YLu3Sb2Te2 in Cm / PET-OMAD-S (machine-learned potential) / G_Hill 14.07 GPa / Young's modulus (Voigt–Reuss–Hill average) 38.71 GPa / polycrystalline Poisson's ratio ν (Hill average) 0.376 / polycrystalline longitudinal sound velocity 2.915 km/s / polycrystalline transverse sound velocity 1.301 km/s / Debye temperature (elastic) 144.3 K
RhPtAs in F-43m / PET-OMat-S (machine-learned potential) / G_Hill 29.68 GPa / Young's modulus (Voigt–Reuss–Hill average) 84.13 GPa / C11 191.4 GPa / C12 157.9 GPa / C44 43.52 GPa / polycrystalline Poisson's ratio ν (Hill average) 0.417